First-principles data

Q: What does RPBE//rev-vdW-DF2 give for Al(CH3)2I on Mo(111) (remark: the same calculation in rev-vdW-DF2 missed its lab check on binding energies; some starts fell apart, so it may be short-lived)?
A: The harmonic free energy of adsorption at 10 Pa (200 °C) is -0.85 eV, the harmonic free energy of adsorption at 10 Pa (300 °C) is -0.55 eV and the harmonic free energy of adsorption at 10 Pa (400 °C) is -0.25 eV.

Task: estimate the r2SCAN+rVV10//rev-vdW-DF2 result for HMe-amd adsorbed on Ni(111) (HMe-amd: N,N'-dimethylacetamidine) (remark: the same calculation in rev-vdW-DF2 missed its lab check on binding energies).
Answer: harmonic free energy of adsorption at 10 Pa (200 °C) -0.33 eV, harmonic free energy of adsorption at 10 Pa (300 °C) -0.01 eV and harmonic free energy of adsorption at 10 Pa (400 °C) 0.31 eV